Calculated properties

SrIrO4 [Pnma, no. 62] | DFT-r2SCAN | incompressibility 75 GPa
RhPd5 [P-3m1, no. 164], H_i center | DFT-r2SCAN | change in total magnetization of the cell upon insertion of one H atom -0.56 μ_B | drop in the cell's total magnetization with one H atom added 0.56 μ_B
Ba2Ag2NiO2Se2 [I4/mmm, no. 139], (1 0 5) slab | the study of adsorption in HSE06 (starting from r2SCAN's structures) | HSE06 adsorption energy of CO -1.27 eV
BaSrYAlO5 [Ima2] | PBE0 | calculated lowest direct bandgap 6.54 eV | calculated band gap with SOC 6.39 eV | D_calc 5.50 g/cm3 | energy relative to competing phases 42 meV atom⁻¹